Calculated properties

DFT-HSE06 predicts that MgSbSe$_2$Br (space group C2/m, No. 12) has a calculated band-gap energy of 2.22 eV. DFT-PBEsol gives TiNbSi (space group Ima2) a DOS near E$_F$ (about ±0.4 eV) of 0.646 states/eV per atom and a Ti$_2$Si–Nb$_2$Si mixing energy (I4/mcm endmembers as reference) of -25.45 meV per atom. DFT-r2SCAN predicts that Tl at the In position (Tl$_{In}$) (site 2 of 4) in RhIn$_5$ intermetallic (space group Pmma, No. 51) (site fraction 1/20) has a ΔE$_{sub}$ of 0.13 eV. DFT-PBEsol predicts that SnGeSi$_2$O$_8$ (space group Pm, No. 6) has a formation energy per atom of -2.20 eV per atom. revPBE0 predicts that As at the Sb position (As$_{Sb}$) in AlIn$_3$P$_3$Sb (space group Pm, No. 6) (site fraction 1/4) has a calculated max. energy gap near E$_F$ of 1.538 eV and a calculated gap between the highest occupied and lowest unoccupied levels of 1.538 eV. DFT-r2SCAN gives HfZrIr$_3$W intermetallic (space group R3m, No. 160) a DOS near E$_F$ (about ±0.4 eV) of 0.716 states/eV per atom, an isotropic shear modulus μ (Hill approximation) of 118.7 GPa, an aggregate Young's modulus Y (VRH) of 308.7 GPa, an isotropic Poisson ratio (VRH) of 0.300, a longitudinal wave velocity of the polycrystalline aggregate of 4.985 km/s and a transverse acoustic velocity v$_T$ in polycrystalline form of 2.664 km/s. HISS predicts that a neutral O interstitial defect (O$_{i}$) in manganese nickel arsenide MnNi$_{14}$As (space group P4/mmm, No. 123) (32-atom simulation cell) has a total magnetic moment per cell of 30.72 μB and a largest local magnetic moment (spin contribution) of 4.262 μB. DFT-PBEsol gives the (110) surface of V2Pd3 (space group I4/mmm) (3.8 Å film) a work function Φ of 4.61 eV. DFT-HSE06 predicts that the (001) surface of lutetium zirconium oxide Lu$_2$ZrO$_5$ (space group Cmcm, No. 63) (16.1 Å thin film) has an electron affinity (EA) of 1.04 eV. AM05+U gives the platinum cobalt oxide PtCoO$_2$ (space group R$\bar{3}$m, No. 166) a DOS near E$_F$ (about ±0.4 eV) of 0.192 states/eV per atom. r2SCAN+rVV10 predicts that As substituting for Hg in stannite Cu2HgGeS4 (space group I-42m) (1 in 4) has a ΔE$_{sub}$ of 1.86 eV. DFT-PBEsol predicts that P_S (site 5 of 6) in WVS3Te (space group P3m1, #156) (substituted fraction x = 1/18) has a DOS near E$_F$ (about ±0.4 eV) of 0.351 states/eV per atom, a DOS spin polarization near E$_F$ of -12.59 %, a total magnetic moment per cell of 2.411 μB and a largest local magnetic moment (spin contribution) of 0.881 μB. SevenNet-l3i5 (machine-learned potential) predicts that ScMnPt$_2$ intermetallic (space group I4/mmm, No. 139) has a C11 of 169.0 GPa, a C12 of 83.76 GPa, a C13 of 130.1 GPa, a C33 of 217.2 GPa and a C44 of 60.34 GPa. HSE12s gives the (010) surface of palladium bismuth arsenide Pd$_4$BiAs$_3$ (space group Imm2, No. 44) (18.0 Å thin film) a DOS near E$_F$ (about ±0.2 eV) of 0.403 states/eV per atom. DFT-HSE06 predicts that the Sc$_4$CN(010) surface (space group C2/m, No. 12) (6.5 Å thin film) has a work function Φ of 3.10 eV. DFT-HSE06 predicts that the magnesium cadmium zinc oxide MgCdZn$_2$O$_4$ (space group P$\bar{4}$2m, No. 111) has a calculated max. energy gap near E$_F$ of 2.420 eV and a calculated gap between the highest occupied and lowest unoccupied levels of 2.420 eV.